{"compound": "V2S5", "space_group": "Cmmm", "system": "at 1.5 GPa", "method": "r²SCAN", "N(E) within ~0.2 eV of EF [states/eV per atom]": 0.411, "spin polarization near EF [%]": 51.94, "maximum local spin moment [Bohr magnetons]": 1.060}
{"compound": "Heusler LuCu2In", "system": "at p = 15 GPa", "method": "GGA-PBE", "N(E) within ~0.2 eV of EF [states/eV per atom]": 0.309, "average vF [10⁵ m/s]": 7.050}
{"compound": "cubic Rh-Cu-Al compound RhCuAl2", "space_group": "Fm-3m", "system": "[001], [110] shear strain component = +2.25%", "method": "AM05", "N(E) within ~0.2 eV of EF [states/eV per atom]": 0.351, "average vF [10⁵ m/s]": 8.467, "energy relative to the unstrained structure [meV per atom]": 2.128, "shear stress [GPa]": 2.422}
{"compound": "monoclinic TaMoSe4 (tantalum molybdenum selenide)", "space_group": "Cm", "system": "+2% equibiaxial strain in (100)", "method": "LDA", "N(E) within ~0.2 eV of EF [states/eV per atom]": 0.525}
{"compound": "tetragonal BaPbNb2O6 (barium lead niobium oxide)", "space_group": "P4/mmm", "method": "GGA-PBE", "N(E) within ~0.2 eV of EF [states/eV per atom]": 0.295}
{"compound": "monoclinic ZrSnTe4 (zirconium tin telluride)", "space_group": "P2/m", "method": "PBE+D3(BJ)", "N(E) within ~0.2 eV of EF [states/eV per atom]": 0.468}
{"compound": "AuCu3-type YSn3", "space_group": "Pm-3m", "system": "-3.6% strain applied along the [111] axis", "method": "GGA-PBE", "remark": "doubtful", "N(E) within ~0.2 eV of EF [states/eV per atom]": 0.505}
{"compound": "PdCu3InBi", "space_group": "P-6m2", "system": "at 2 GPa", "method": "GGA-PBE", "remark": "doubtful", "N(E) within ~0.2 eV of EF [states/eV per atom]": 0.318}
{"compound": "trigonal HfZrTiN3 (hafnium zirconium titanium nitride)", "space_group": "P3m1", "system": "+3% equibiaxial strain in (0001)", "method": "GGA-PBE", "N(E) within ~0.2 eV of EF [states/eV per atom]": 0.352}
{"compound": "vanadium(IV) sulfide (VS2)", "system": "sheet, uniaxially strained by -1.5% along a shortest lattice vector", "method": "GGA-PBEsol", "N(E) within ~0.2 eV of EF [states/eV per atom]": 0.581, "spin polarization near EF [%]": -7.64, "maximum local spin moment [Bohr magnetons]": 0.659, "energy relative to the unstrained structure [meV per atom]": 2.221, "2D uniaxial stress σ (positive in tension) [N/m]": -1.498}
{"compound": "orthorhombic cadmium monoantimonide (CdSb)", "space_group": "Pmmm", "method": "GGA-PBE", "N(E) within ~0.2 eV of EF [states/eV per atom]": 0.517, "average vF [10⁵ m/s]": 11.76, "relative energy vs. the Pbca polymorph [meV per atom]": 148.1}
{"compound": "orthorhombic Mg2Co3O5 (magnesium cobalt oxide)", "space_group": "Imm2", "method": "GGA-PBEsol", "N(E) within ~0.2 eV of EF [states/eV per atom]": 0.587, "spin polarization near EF [%]": -80.11, "maximum local spin moment [Bohr magnetons]": 2.532}
{"compound": "tetragonal Ti-W-Zn compound TiWZn6", "space_group": "P4/mmm", "system": "+3% equibiaxial strain in (001), other strain components zero", "method": "LDA", "N(E) within ~0.2 eV of EF [states/eV per atom]": 0.383, "mean in-plane stress σ∥ (positive = tensile) [GPa]": 8.859}
{"compound": "Ag2I3", "space_group": "R-3c", "system": "on the lattice of Ag2Br3", "method": "GGA-PBEsol", "N(E) within ~0.2 eV of EF [states/eV per atom]": 0.765}
{"compound": "tetragonal Rh-Pt-Pb compound RhPtPb4", "space_group": "I422", "system": "[001], [110] shear strain component = +4.5%", "method": "GGA-PBE", "N(E) within ~0.2 eV of EF [states/eV per atom]": 0.575, "energy relative to the unstrained structure [meV per atom]": 2.480, "shear stress [GPa]": 0.782}
{"compound": "TaWMo6", "space_group": "Pm", "system": "+1% biaxial strain in the (001) plane, other dimensions held", "method": "AM05", "N(E) within ~0.2 eV of EF [states/eV per atom]": 0.543}
{"compound": "orthorhombic V3GeN", "space_group": "Cmcm", "system": "at p = 7.5 GPa", "method": "r²SCAN", "N(E) within ~0.2 eV of EF [states/eV per atom]": 0.664}
{"compound": "hexagonal Zr3As (zirconium arsenide)", "space_group": "P63/mmc", "method": "r²SCAN", "N(E) within ~0.2 eV of EF [states/eV per atom]": 1.024}
{"compound": "W2CoPt", "space_group": "Pmm2", "system": "at 2 GPa", "method": "LDA", "N(E) within ~0.2 eV of EF [states/eV per atom]": 0.553, "average vF [10⁵ m/s]": 4.587}
{"compound": "NaGaSSe", "system": "sheet", "method": "BLYP", "N(E) within ~0.2 eV of EF [states/eV per atom]": 1.429}
{"compound": "FeB-type YNi", "method": "GGA-PBEsol", "N(E) within ~0.2 eV of EF [states/eV per atom]": 0.750}
{"compound": "orthorhombic LiInOTe", "space_group": "Pmm2", "method": "LDA", "N(E) within ~0.2 eV of EF [states/eV per atom]": 0.271, "average vF [10⁵ m/s]": 4.475}
{"compound": "VMoSi4", "space_group": "Cmmm", "method": "GGA-PBE", "N(E) within ~0.2 eV of EF [states/eV per atom]": 0.349}
{"compound": "TiSnS2Se2", "system": "sheet", "method": "r²SCAN", "N(E) within ~0.2 eV of EF [states/eV per atom]": 0.147}
{"compound": "cubic Li-Sn-Bi compound LiSnBi", "space_group": "F-43m", "method": "vdW-DF-cx", "N(E) within ~0.2 eV of EF [states/eV per atom]": 0.330, "average vF [10⁵ m/s]": 5.762}
{"compound": "orthorhombic TiNiSi2 (titanium nickel silicide)", "space_group": "Pmn21", "method": "r²SCAN", "N(E) within ~0.2 eV of EF [states/eV per atom]": 0.335}
{"compound": "orthorhombic Cd-Cu compound CdCu", "space_group": "Amm2", "system": "using the AuCu cell parameters", "method": "WC", "N(E) within ~0.2 eV of EF [states/eV per atom]": 0.301, "average vF [10⁵ m/s]": 12.46}
{"compound": "Heusler LaAg2In", "system": "+1.5% equibiaxial strain in (110)", "method": "GGA-PBEsol", "N(E) within ~0.2 eV of EF [states/eV per atom]": 0.421, "average vF [10⁵ m/s]": 5.958, "energy relative to the unstrained structure [meV per atom]": 3.600, "mean in-plane stress σ∥ (positive = tensile) [GPa]": 1.607}
{"compound": "tetragonal InH2F", "space_group": "P4/mmm", "method": "PW91", "N(E) within ~0.2 eV of EF [states/eV per atom]": 0.072, "G_VRH [GPa]": 26.17, "E_Hill [GPa]": 67.52, "elastic stiffness constant C11 [GPa]": 112.0, "elastic stiffness constant C12 [GPa]": 11.04, "elastic stiffness constant C13 [GPa]": 9.19}
{"compound": "tetragonal WGeSi", "space_group": "I4mm", "method": "TPSS", "N(E) within ~0.2 eV of EF [states/eV per atom]": 0.136}
{"compound": "hexagonal Zr3C2 (zirconium carbide)", "space_group": "P63/mmc", "method": "AM05", "N(E) within ~0.2 eV of EF [states/eV per atom]": 0.257}
{"compound": "hexagonal Ag-Ru compound AgRu", "space_group": "P-6m2", "method": "r²SCAN", "N(E) within ~0.2 eV of EF [states/eV per atom]": 1.342, "average vF [10⁵ m/s]": 3.430}